r2SCAN run on SnPb4Se5 (space group R-3m) finished: volume = 29.0 Å³ per atom
r2SCAN run on Zr5Cu2Zn (space group I4/mmm) finished: density of states within about 0.2 eV of the Fermi level = 0.910 states/eV per atom
PBEsol run on Fe5Pt4Mn (space group P4/mmm) finished: volume = 13.2 Å³ per atom
LDA run on FeRh4ZnPb2 (space group P4/mmm) finished: density of states within about 0.2 eV of the Fermi level = 0.748 states/eV per atom, spin polarisation near the Fermi level = -63.26 %, largest spin moment on one atom = 3.112 μB
HSE06+D3(BJ) run on C22H12N2O2S (space group P-1), at 0.5 GPa (remark: doubtful) finished: mean electron effective mass = 4.63 electron masses
MACE-MPA-0 (machine-learned potential) run on In5SnBi2AsTe (space group P1) finished: formation energy = -0.09 eV per atom
PBEsol run on TaCu5 (space group Cmmm) finished: bulk modulus = 177 GPa
r²SCAN+rVV10 run on PtSnSe3 (space group P1), Cm order (remark: doubtful: two programs disagree under rev-vdW-DF2) finished: energy relative to the C2/m order = 57.79 meV/atom
PET-OMAD-S (machine-learned potential) run on Nb3Pt4 (space group I4/mmm) finished: formation energy = -0.60 eV per atom
PET-OMAD-S (machine-learned potential) run on Hf4NbN4 (space group I4/m), P = 5 GPa finished: volume = 12.1 Å³ per atom
PBEsol run on In6GaSb7 (space group R3) (remark: without LO-TO splitting) finished: highest zone-center phonon frequency = 198 cm⁻¹
PBEsol run on LaCoIr (space group Imma), P = 10 GPa finished: density of states within about 0.2 eV of the Fermi level = 0.985 states/eV per atom